According to DFT (LDA), LiSr2RuO6 (No. 87) has an electronic density of states near the Fermi level (within about 0.2 eV) of 0.549 states/eV per atom and a largest local spin magnetic moment μ_spin of 0.001 μB.

At the DFT-PBEsol level, MnPt4Ni5 (No. 83) (remark: without LO-TO splitting) shows a highest-frequency Γ mode without LO–TO splitting of 255 1/cm.

At the MACE-MPA-0 (machine-learned potential) level, ordered TaPd9In0.5Ga1.5 (No. 139) shows a bulk modulus K of 169 GPa.

At the r2SCAN+SOC level, Mg2LaZn4(100) surface (No. 139) (6.9 Å film) shows a specific surface energy of 1.1 J/m^2.

At the DFT-PBEsol level, Ru3Co3CuNi (No. 25) shows a calculated bandgap of 0.0 eV.

At the DFT (r2SCAN) level, V2Mo2C3(001) surface (No. 12) (15.2 Å film) shows an electronic density of states near the Fermi level (within about 0.2 eV) of 0.564 states/eV per atom.

According to DFT (r2SCAN), Ba2ThAg2Se5(100) surface (No. 12) (12.7 Å film) has a CBM depth below vacuum of 3.0 eV.

At the DFT (r2SCAN) level, the neutral point defect V_Ge (next to 2 Ge and 2 Si) in Ge3Si8C (No. 8) (36-atom cell) shows an average outward breathing displacement of the defect's nearest neighbours of -0.245 angstrom and a maximum atomic displacement in the host lattice of 0.372 angstrom.

At the HSE12 level, BaSnO3(11-20) surface (No. 148) (8.5 Å film) shows a CBM depth below vacuum of 2.3 eV. When BaSnO3 (Pm-3m) is measured, the electron affinity is 3.91 eV.

At the MACE-MPA-0 (machine-learned potential) level, a neutral Zr vacancy (site 2 of 2) in Zr2TiMoC4 (R3m) (32-atom cell, from the pure elements) shows a defect formation enthalpy ΔH_f of 6.6 eV.

According to vdW-DF, ZrIr2Si(001) surface (No. 63) (3.4 Å film) (remark: doubtful: it includes the strain energy of another functional's geometry) has a specific surface energy of 3.0 J/m^2.

At the hybrid DFT (HSE06) level, TiVO4(010) surface (No. 11) (5.5 Å film) (remark: doubtful) shows an ionization potential of 6.4 eV.